Computed values

Ti-doped polar orthorhombic Hf0.75Zr0.25O2 (Pca2₁) with Ti on 6.25% of cation sites, 0 GPa, Hf23Zr7Ti2O64 quasirandom supercell, single configuration | r2SCAN+rVV10 | average effective coordination number of Ti 6.0 | d_mean(Ti), bond length 2.021 Å | average effective coordination number of Hf 6.8 | d_mean(Hf), bond length 2.130 Å | average effective coordination number of Zr 6.8 | d_mean(Zr), bond length 2.141 Å
perovskite BaTiO3 with 1 Nb for Ti and 1 N for O in 8 formula units, lowest arrangement found, stress-free, space group Cm | r2SCAN+rVV10 (remark: not checked against measurements) | effective CN of Ti atoms 5 | maximum displacement of titanium atoms from their ideal sites 0.21 Å | average bond length at the Nb sites 1.991 Å | length of the shortest bond to any niobium atom 1.829 Å | effective CN of Nb atoms 5.1 | maximum displacement of niobium atoms from their ideal sites 0.22 Å
Ti-site co-substituted CaTiO3 perovskite (1 In + 1 Ta, 8-f.u. cell), most stable arrangement identified, P1 cell fully relaxed at 0 GPa | r2SCAN+rVV10 (remark: not checked against measurements) | effective CN of Ti atoms 5.8 | maximum displacement of titanium atoms from their ideal sites 0.12 Å | average bond length at the Ta sites 1.974 Å | length of the shortest bond to any tantalum atom 1.933 Å | effective CN of Ta atoms 6 | maximum displacement of tantalum atoms from their ideal sites 0.01 Å